Cu2Ga2Te3Se (C2) by r²SCAN → band gap at 300 K in r2SCAN+rVV10 0.60 eV